Calculated properties

Crystal; System; Functional; Remark; Molecular E_ads, negative for exothermic adsorption [eV]
a-SiO₂ (4.1 OH/nm²); "HfI4 adsorbed on a full inhibitor layer of (dimethylamino)trimethylsilane (bound by SiMe3(NMe2) + H* → SiC3H9* + C2H7N; 2.8 per nm²), 1.45 nm² periodic slab model"; ωB97M-V//r²SCAN+rVV10; "not checked against measurements; one patch of a glass that a learned potential made; the slab has a lower form"; -0.56